Simulation summary

Sr3NF3 in P2_1/m, cell parameters taken from Ba3NF3 / DFT-r2SCAN / lowest optical phonon at the zone centre (negative if imaginary): -47.19 cm⁻¹
Ga3La2Ca in P4/mmm, +1.2% uniaxial deformation along [001] / DFT-HSE06 / lowest optical phonon at the zone centre (negative if imaginary): 59.54 cm⁻¹
AuCo2MnN in P4/mmm, cell parameters taken from MnCo2CuN / DFT-HSE06 / lowest optical phonon at the zone centre (negative if imaginary): 150.7 cm⁻¹
InRh3CaGe in P-6m2 / PET-MAD-S 1.6 (machine-learned potential) / lowest optical phonon at the zone centre (negative if imaginary): 29.16 cm⁻¹
zinc-blende SiGe in F-43m, +2.25% uniaxial strain along [110], other dimensions held / SevenNet-l3i5 (machine-learned potential) / lowest optical phonon at the zone centre (negative if imaginary): 324.2 cm⁻¹
ZrCu2As2 in P-3m1 / PET-OMAD-S (machine-learned potential) / lowest optical phonon at the zone centre (negative if imaginary): 75.96 cm⁻¹
Al5RhTi in P4/mmm / PET-OMat-S (machine-learned potential) / lowest optical phonon at the zone centre (negative if imaginary): 160.9 cm⁻¹
Sn2Ge2S3Se in Cm, +2% biaxial strain parallel to (001), zero out-of-plane strain / PET-OMat-S (machine-learned potential) / lowest optical phonon at the zone centre (negative if imaginary): 49.04 cm⁻¹
ZrSiO4 in I41/amd, +4.5% biaxial strain in the (110) plane, other dimensions held / DFT-PBEsol / lowest optical phonon at the zone centre (negative if imaginary): 149.8 cm⁻¹ / mean electronic relative permittivity: 4.326 / long-wavelength refractive index (mean over directions): 2.080; vs experimental value: unstrained ZrSiO4 (zircon, I41/amd): electronic permittivity = 3.84 (above 10^12 Hz), refractive index = 1.923 (at 589.3 nm, 293 K)
Nb2TaWC2 in P3m1 / DFT-PBEsol / lowest optical phonon at the zone centre (negative if imaginary): 76.71 cm⁻¹ / resistivity from phonons at 300 K (in the basal plane): 20.49 μΩ cm / resistivity from phonons at 300 K (along c): 18.93 μΩ cm / electron-phonon coupling constant λ: 0.369 / electrons' mean free path at 300 K: 8.221 nm
rock-salt InN in Fm-3m, -0.8% biaxial strain parallel to (110) / GFN1-xTB (tight binding) / lowest optical phonon at the zone centre (negative if imaginary): 254.7 cm⁻¹
CuInSb in Fmmm / MACE-MPA-0 (machine-learned potential) / lowest optical phonon at the zone centre (negative if imaginary): 32.66 cm⁻¹
SnAg4Sb in P4/mmm / DFT-r2SCAN / lowest optical phonon at the zone centre (negative if imaginary): 41.39 cm⁻¹
HgNa2Cl3I in P1, cell parameters taken from Ag2HgCl3I / DFT-r2SCAN / lowest optical phonon at the zone centre (negative if imaginary): 19.60 cm⁻¹ / mean electronic relative permittivity: 2.923 / long-wavelength refractive index (mean over directions): 1.710
alpha-MgCl2 in R-3m / HSE06+D3 / lowest optical phonon at the zone centre (negative if imaginary): 156.8 cm⁻¹
chalcopyrite BeSiN2 in I-42d, at 7.5 GPa / DFT-PBEsol / lowest optical phonon at the zone centre (negative if imaginary): 429.5 cm⁻¹ / mean lattice thermal conductivity at 300 K: 231.3 W/(m K) / lattice thermal conductivity across the c axis at 300 K: 220.7 W/(m K) / lattice thermal conductivity along the c axis at 300 K: 252.6 W/(m K) / mean lattice thermal conductivity at 300 K with a single isotope of each element: 244.2 W/(m K)
GaIrRuV in F-43m, under 4.5 GPa / MACE-MPA-0 (machine-learned potential) / lowest optical phonon at the zone centre (negative if imaginary): 173.6 cm⁻¹
SbInO3 in Pna2_1 / DFT-r2SCAN / lowest optical phonon at the zone centre (negative if imaginary): 71.90 cm⁻¹ / mean electronic relative permittivity: 5.180 / long-wavelength refractive index (mean over directions): 2.276
Al5InP4As2 in P3m1 / DFT-PBEsol / lowest optical phonon at the zone centre (negative if imaginary): 38.14 cm⁻¹
Al3GaN3As in P3m1 / BEEF-vdW / lowest optical phonon at the zone centre (negative if imaginary): 68.93 cm⁻¹
CuAuRb2Se2 in C2/m, +1% uniaxial deformation along [100] / DFT-PBEsol / lowest optical phonon at the zone centre (negative if imaginary): 25.97 cm⁻¹ / mean electronic relative permittivity: 5.123 / long-wavelength refractive index (mean over directions): 2.264
full-Heusler SnCo2Mn, [110]–[001] shear strain: +1.12% / DFT-r2SCAN / lowest optical phonon at the zone centre (negative if imaginary): 206.0 cm⁻¹
SnSSe in P2_1/m / r2SCAN+rVV10 / lowest optical phonon at the zone centre (negative if imaginary): 69.00 cm⁻¹
Sn4Co2Pd in R-3m / SevenNet-0 (machine-learned potential) / lowest optical phonon at the zone centre (negative if imaginary): 71.72 cm⁻¹